Calculated properties

Task: estimate the HSE06 on r²SCAN+rVV10 geometries result for perovskite SrZrO3 with 2 Hf for Zr in 8 formula units (one quasi-random cell, stress-free) (remark: not checked against measurements).
Answer: energy relative to 0.75 perovskite SrZrO3 + 0.25 perovskite SrHfO3 -0.3 meV per formula unit